Computed values

formula & space group & functional & change in DFT band gap on transformation to the ZrBeSi-type structure [eV] & ΔV/V for the transformation to the ZrBeSi structure type [%] \\
\hline
ZrCuIn & F4̄3m & the relaxation of a second structure type (r²SCAN) & 0.00 & -7.9 \\